Simulation summary

Q: What does LAK on r2SCAN geometries give for a Zn atom (neighbours O at 1.93, 1.99, 2.01 and 2.05 Å; nearest metal Zn at 3.16 Å; 2.34 Å from the defect) at interstitial H (charge +1; as a hydroxyl; nearest metals Zn at 2.3 Å, Ga at 2.6 Å, Ga at 2.6 Å, Zn at 2.6 Å and Zn at 2.7 Å) in amorphous Ga-Zn mixed oxide with a molar Ga-to-Zn ratio of 1:1 (remark: such values missed their lab check; a learned potential made the glass; the sign means little, as η is near 1)?
A: The quadrupole coupling C_Q of ⁶⁷Zn is 12.4 MHz and the field-gradient asymmetry η is 0.87.

Task: estimate the r2SCAN meta-GGA result for a Zn atom (bonded to 4 O; 3.46 Å from the defect) at an O vacancy holding one H (charge +1; as H on metal; the missing O was bonded to 4 In; nearest metals In at 2.1 Å, In at 2.2 Å, In at 2.4 Å, In at 2.7 Å and Zn at 3.0 Å) in a-In–Ga–Zn–O with cation ratio In:Ga:Zn = 2:1:3 (remark: such values missed their lab check; a learned potential made the glass).
Answer: quadrupole coupling C_Q of ⁶⁷Zn -26.0 MHz and field-gradient asymmetry η 0.60